First-principles data

formula; system; theory; remark; log10 of the net turnover frequency in s⁻¹ at 150 °C, neglecting competing reactions; log10 of the net turnover frequency in s⁻¹ at 250 °C, neglecting competing reactions; log10 of the net turnover frequency in s⁻¹ at 350 °C, neglecting competing reactions
amorphous SiO2 with 4.1 OH per nm²; "reaction O-H* + AlMe2(OiPr) → O-AlMe(OiPr)* + CH4 (AlMe2(OiPr) = isopropoxodimethylaluminium) at a full inhibitor layer of (dimethylamino)trimethylsilane (bound by SiMe3(NMe2) + H* → SiC3H9* + C2H7N; 2.8 per nm²), less one molecule per cell,, 1.45 nm² cell, gas at 10 Pa"; transition-state theory on rev-vdW-DF2//r2SCAN+rVV10; "not checked against measurements; an unconfirmed saddle; one patch of a glass that a learned potential made; the separated products may be too high; the slab has a lower form; with estimated vibrations"; 0.3; -0.3; -0.7